HSE predicts that Sb replacing P in zinc-blende aluminium phosphide (#216) (remark: not converged with the cell's size) has a free-to-bound emission linewidth at 300 K (electron capture in charge state +1) of 0.32 eV.
HSE06 on r2SCAN geometries gives an In atom (bonded to 6 O; 3.36 Å from the defect) at interstitial H (charge +1; as a hydroxyl; nearest metals Ga at 2.4 Å, In at 2.5 Å, Zn at 2.8 Å, Ga at 2.9 Å and In at 3.4 Å) in non-crystalline In–Ga–Zn oxide with [In]:[Ga]:[Zn] = 2:2:1 (remark: such values missed their lab check, which had only other elements; a learned potential made the glass) a C_Q (e²qQ/h) of ¹¹⁵In of 269 MHz.
HSE06 on r2SCAN geometries (VASP) predicts that As on Si's site at the triple Shockley stacking fault (5,3) on (0001) in SiC (P63mc) (4H polytype, Zhdanov numbers counted towards the Si face, charge +1, relative to its cubic site in the bulk on the polar fault's lower-energy side) (remark: not checked against measurements; uncertain by about 0.01 eV from the potential step across the fault) has a site energy at 0.9 Å from the fault center toward the anion face (cubic stacking) of 0.155 eV, an E_site at d = 1.6 Å from the fault center (cation-face side, hexagonal layer) of 0.198 eV and a site energy at 3.5 Å from the fault center toward the anion face (cubic stacking) of 0.085 eV.
transition-state theory on HSE06-D3(BJ)//r2SCAN+rVV10 predicts that BCl3 adsorbed on amorphous SiO2 film surface with an areal OH density of 4.1/nm² (10 Pa gas pressure, 1.45 nm² cell) (remark: not checked against measurements; one patch of a glass that a learned potential made; the slab has a lower form) has a log10 θeq of the intact molecule at 250 °C, neglecting reactions of -5.1.
r2SCAN+rVV10//rev-vdW-DF2 predicts that cyclo[CCHCHCHCHCH]* on Rh(211) (remark: the same calculation in rev-vdW-DF2 missed its lab check; the slab's lower magnetic state isn't used) has an E_f (vs. CH4(g), H2(g)) of 5.06 eV.
r2SCAN-D4/SMD//B3LYP-D4 gives the aqueous reaction HF + Si(OH)3(OSi(OH)2(OSi(OH)3)) → Si(OH)4 + Si(OH)3(OSiF(OH)2) (purely implicit solvation in pure water, undissociated molecules at 1 M) (remark: checked against only a few measurements; the continuum hydrates HF too weakly) a free-energy change ΔG from reactants to products at 25 °C of -30.4 kJ/mol.
r2SCAN+rVV10//rev-vdW-DF2 predicts that the reaction CH3CH2CH* → CH3CH2C* + H* on Si-terminated ZrSi2(021) (axes c < a < b) (remark: not checked against measurements) has an energy change of the surface reaction, each species adsorbed on its own of -0.38 eV.
ωB97M-V/SMD//B3LYP-D4 predicts that the aqueous cleavage of the Si-O bond of SiF2-O in the ring SiF2O(SiH2O)4 (a cluster model of SiO2) by F⁻ (3 further explicit waters, etchant at 1 mol/L, associative path) (remark: this method missed its lab check) has a gas-phase electronic contribution to ΔG‡ at 25 °C of 111.5 kJ/mol, a continuum solvation term of the activation Gibbs energy ΔG‡ at 25 °C of -65.4 kJ/mol, a zero-point component ΔE_ZPE of the Gibbs activation energy at 25 °C of -7.5 kJ/mol, a thermal enthalpy contribution to the Gibbs free energy of activation at 25 °C of -8.3 kJ/mol and an entropic contribution (−TΔS‡) to the Gibbs free energy of activation at 25 °C of 17.5 kJ/mol.